We ran r2SCAN+rVV10 on the reaction Mo(PhEt)* + H2 → MoH(PhEt·H)* on amorphous Si3N4 with 4.3 NH2 and 4.3 NH per nm², carrying the product of Mo(PhEt)2 → Mo(PhEt)* + PhEt (1.16 nm² cell) (remark: its edge-sharing tetrahedra may be unusually reactive; one patch of a glass that a learned potential made; other bonds change too; the path runs on past a lower product; the precursor's own reaction is doubtful; the reference surface relaxed to a lower form; the slab has a lower form) and found that its bond distance of the new H-C bond in the final state is 1.10 Å and its bond distance of the new Mo-H bond in the final state is 1.72 Å. We ran r2SCAN+rVV10 on the reaction O-H* + BuCCH → O-(BuCCH·H)* (BuCCH = 1-hexyne) on amorphous Al2O3 surface with an OH density of 7.2 nm⁻² (lateral cell area: 1.11 nm²) (remark: includes a surface proton's move; one patch of a glass that a learned potential made; other bonds change too; the slab has a lower form) and found that its bond distance of the new H-C bond in the final state is 1.08 Å and its bond distance of the new C-O bond in the final state is 1.41 Å. We ran r2SCAN+rVV10 on the reaction O-H* + BuCHCH2 → O-(BuCHCH2·H)* (BuCHCH2 = 1-hexene) on methyl-terminated amorphous SiO2 with residual OH (2.8 Si-CH3 and 1.4 OH per nm²), a model of SiOCH (lateral cell area: 1.45 nm²) (remark: one patch of a glass that a learned potential made; the slab may have a lower form) and found that its bond distance of the new H-C bond in the final state is 1.09 Å and its bond distance of the new C-O bond in the final state is 1.43 Å. When the reaction CH3* → CH2* + H* (decomposition of an adsorbed fragment; the group's H moves to a surface C atom that is two bonds from its site) at two neighbouring atoms of a step's edge (C-CH3 and bare C) on otherwise H-covered 4H-SiC(0001) with bilayer steps (2.62 nm² cell) is calculated with r2SCAN+rVV10, the product-state bond length of the newly formed H–C bond is 1.10 Å.